DFT results

Formula; Space group; Method; Result
rhombohedral TaSe2; R-3m, No. 166; r2SCAN+rVV10; nearest-neighbour Ta–Se distance 2.59 Å
monoclinic Ir2O5; C2/c, No. 15; r²SCAN; nearest-neighbour Ir–O distance 1.87 Å